At the r²SCAN level, Ag₃Ba₄Cu₃ (P2/m, No. 10) (1/1 superlattice) shows a mean distance from Cu to its 3 nearest neighbours of 2.856 Å and a mean distance from Ag to its 3 nearest neighbours of 2.966 Å.